- MoSSe, 2D form, +1.5% uniaxial strain in its plane, at right angles to a shortest lattice vector: DFT-PBE (remark: doubtful) E_vac − E_VBM 6.0 eV
- Zn2PI, 2D form, on the lattice of Zn2PBr: PBE+D3(BJ) (remark: doubtful) E_vac − E_VBM 3.8 eV
- Sc2SeTe2, 2D form: DFT-PBE (remark: doubtful) E_vac − E_VBM 5.4 eV
- BiSb3Te6, 2D form, +0.5% biaxial strain in its plane: DFT-PBEsol E_vac − E_VBM 5.1 eV
- Sb2O3, 2D form: DFT-HSE06 E_vac − E_VBM 6.4 eV
- ScSbSeTe2, 2D form: DFT-PBE (remark: doubtful) E_vac − E_VBM 5.8 eV
- TiSSe, 2D form, on the lattice of ZrSSe: DFT-HSE06 (remark: doubtful) E_vac − E_VBM 6.1 eV
- BiSbI6, 2D form: DFT (LDA) E_vac − E_VBM 6.2 eV
- In2SeS, 2D form: DFT-PBEsol (remark: doubtful) E_vac − E_VBM 6.3 eV
- WS2, 2D form: PBE0@PBE E_vac − E_VBM 6.3 eV
- WTe2, 2D form, +3% uniaxial strain along a shortest lattice vector, other dimensions held: DFT-PBEsol E_vac − E_VBM 4.8 eV
- SnGeBi4Te8, 2D form, +3% uniaxial strain in its plane, at right angles to a shortest lattice vector: DFT (LDA) E_vac − E_VBM 5.3 eV
- Ge3Si3P4As2, 2D form: r2SCAN+D3(BJ) (remark: doubtful) E_vac − E_VBM 5.8 eV
- SnPbSSe, 2D form, +0.75% biaxial strain in its plane: DFT (LDA) (remark: doubtful) E_vac − E_VBM 4.9 eV
- AlPN2, sheet: DFT-PBE E_vac − E_VBM 6.0 eV
- TiSnS4, 2D form, +1.2% biaxial strain in its plane: DFT-PBE E_vac − E_VBM 6.5 eV
- GaS, sheet: rSCAN E_vac − E_VBM 6.6 eV
- ZnCl2, sheet, -1% biaxial strain in its plane: DFT-PBE E_vac − E_VBM 7.8 eV
- WMoS4, 2D form, +3.2% uniaxial strain along a shortest lattice vector, other dimensions held: HSE06@PBE E_vac − E_VBM 6.0 eV
- HfSeTe, sheet: DFT-HSE06 E_vac − E_VBM 4.8 eV
- InTe, 2D form, on the lattice of InSe: DFT-PBE E_vac − E_VBM 5.0 eV
- HfNI, 2D form: DFT (LDA) E_vac − E_VBM 5.0 eV
- GaSe, 2D form, -0.8% biaxial strain in its plane: DFT-PBE E_vac − E_VBM 5.8 eV
- BaGeO2, 2D form, on the lattice of PbGeO2: WC E_vac − E_VBM 3.0 eV
- CuF2, 2D form, +2.4% biaxial strain in its plane: rSCAN E_vac − E_VBM 8.1 eV
- Ge2SSe, sheet, +2% uniaxial strain in its plane, at right angles to a shortest lattice vector, other dimensions held: DFT-PBEsol E_vac − E_VBM 4.5 eV
- NiPtO4, 2D form, +4% biaxial strain in its plane: DFT-PBEsol E_vac − E_VBM 7.2 eV
- HfS2, 2D form: HSEsol E_vac − E_VBM 7.0 eV
- Zr2Se3S, sheet, +3% biaxial strain in its plane: DFT (LDA) E_vac − E_VBM 6.1 eV
- Sb2S3, sheet, -2% biaxial strain in its plane: PW91 E_vac − E_VBM 6.1 eV
- HfSSe, 2D form: DFT-PBEsol E_vac − E_VBM 5.7 eV
- GeSb2S4, 2D form: SCAN (remark: doubtful) E_vac − E_VBM 6.2 eV